Calculated properties

1. La₃AlO in Pm3̄m, No. 221, +2.25% shear strain between [110] and [001]: r2SCAN meta-GGA average nearest-neighbor distance 2.723 Å, minimum distance from O to its nearest neighbors 2.519 Å, d_max from O to its first coordination shell 2.520 Å
2. beta-Ti3Au in Pm-3n: HSE06 hybrid DFT (remark: doubtful: it includes the strain energy of another functional's geometry) E_form -0.35 eV/atom